At the transition-state theory on PBEsol level, a single Ni adatom on two layers of pseudomorphic Ni on Cu(111) (remark: not checked against measurements; the added element's arrangement is assumed) shows a rate per path of hopping in the easiest direction (25 °C) of 1.2e+11 s⁻¹.
According to RPBE//rev-vdW-DF2, Ti(CH3CH(CH3)O)(NH2) adsorbed on N/Ti-terminated TiN(100) (remark: the same calculation in rev-vdW-DF2 missed its lab check) has a formation energy (against Ti(s), CH4(g), H2O(g), NH3(g) and H2(g)) of 1.35 eV.
At the r2SCAN-D4//ωB97X-D3(BJ) level, dissociative ionization of gaseous W(CO)3(N2) to W(CO)2(N2)⁺ + CO + 2e⁻ by electron impact (remark: not checked against measurements) shows a thermochemical threshold energy at 0 K of 10.60 eV.
According to transition-state theory on r2SCAN+rVV10, butanethiol adsorbed on θ-TaN(0001), with a full layer of NH in the places of the next N (0.89 nm² surface unit cell, gas-phase pressure of 10 Pa) (remark: not checked against measurements; a structure isn't fully relaxed) has a log10 of the equilibrium fractional coverage by the intact molecule, ignoring reactions (250 °C) of -7.8.